{"formula": "AgAuGa2Te4", "sg": "I-4", "xc": "r2SCAN+rVV10", "silver phonon band centre [cm⁻¹]": 83, "gold phonon band centre [cm⁻¹]": 52, "gallium phonon band centre [cm⁻¹]": 159, "tellurium phonon band centre [cm⁻¹]": 116}